Computed values

When rhombohedral Br2 Pb2 Te1 (space group R-3m, no. 166) (on the lattice of Pb2TeI2) is calculated with DD-RSH-CAM, the calculated direct band gap is 2.684 eV.
We ran r2SCAN on wurtzite CdSe (space group P63mc) (-1% uniaxial strain along [1-100]) and found that its calculated direct band gap is 1.058 eV. As measured, unstrained CdSe (P63mc) has a band gap of 1.7 eV (bulk).
We ran DD-r2SCANH on NiO2F2 (space group P-1) (on the lattice of PdO2F2) and found that its calculated direct band gap is 2.324 eV and its largest single-site spin moment (m_max) is 1.588 μ_B.
We ran LDA on HfZrRh2Sb2 (space group R3m) and found that its calculated direct band gap is 1.557 eV.